First-principles data

Within LAK on r2SCAN geometries, an O atom (bonded to 2 Ga and 2 Zn at 1.82 to 2.09 Å) in low-density amorphous InGaZnO4 (5.53 g/cm³) (defect-free, quenched sample 3) (remark: such values missed their lab check; a learned potential made the glass; the sign means little, as η is near 1) is found to have a ¹⁷O C_Q of -2.58 MHz.